Computed values

AM05 predicts that KCaZrBiO₆ in F4̄3m, cubic has a computed smallest direct gap of 1.098 eV.